DFT results

compound; space group; theory; ħω_p [eV]; root mean square (RMS) electron velocity on the Fermi surface [×10⁵ m/s]; figure of merit ρ0λ [×10⁻¹⁶ Ω m²]; lowest free-carrier plasma energy [eV]; maximum plasma frequency [eV]; ρ0λ along the best axis [×10⁻¹⁶ Ω m²]
La-Cu-Ag compound La6CuAg5; Cmmm; DFT (r2SCAN); 4.37; 5.31; 14.1; 4.17; 4.57; 12.8
V-Cr compound V5Cr3; P4/mmm; DFT (r2SCAN); 6.14; 4.31; 5.97; 5.08; 6.61; 5.11
SrMgZn3; P42/mmc; DFT (r2SCAN); 6.28; 7.91; 10.4; 5.16; 6.76; 8.89
Ti2CoIr2CuAl2; P-4m2; DFT (r2SCAN); 3.52; 3.39; 14.1; 3.41; 3.57; 13.8
Hf-Ti-Zn compound Hf3Ti2Zn; Cmmm; DFT (r2SCAN); 2.17; 1.94; 22.0; 1.13; 2.67; 14.0
Ti-Fe-Ga compound TiFe4Ga3; Pmmm; DFT (r2SCAN); 4.23; 4.46; 14.2; 3.25; 5.02; 11.4
HfMoSb4; Cm; DFT (r2SCAN); 0.41; 2.11; 686; 0.32; 0.51; 483
CaLa2Cu4Si4 (calcium lanthanum copper silicide); Immm; DFT (r2SCAN); 3.16; 4.24; 23.2; 2.20; 3.89; 17.1
HfTi4Ta3N8 (hafnium titanium tantalum nitride); R-3m; DFT (r2SCAN); 7.51; 7.33; 6.63; 7.46; 7.61; 6.47
Sr3Fe2PtO9 (strontium iron platinum oxide); P-3m1; r²SCAN+U; 1.93; 2.12; 31.8; 1.42; 2.14; 25.8
Zr6AlTe2 (zirconium aluminum telluride); P-62m; DFT (r2SCAN); 1.96; 2.09; 29.5; 1.73; 2.07; 26.9
Mg-Ti-Ir compound MgTi4Ir5; P4/mmm; DFT (r2SCAN); 3.86; 3.85; 15.2; 3.35; 4.10; 13.9